Crystal & System & Functional & Remark & C_Q(⁷¹Ga) [MHz] \\
\hline
amorphous InGaZnO4 (cooled at 270 K/ps) & Ga atom (bonded to 5 O; 3.81 Å from the defect) at interstitial H (charge -1; as H on metal; nearest metals Ga at 1.6 Å, Ga at 2.2 Å, In at 2.2 Å, Ga at 2.8 Å and Zn at 3.0 Å) & HSE06 on r2SCAN geometries & such values missed their lab check; a learned potential made the glass; usually not the lowest form at this charge & -18.7 \\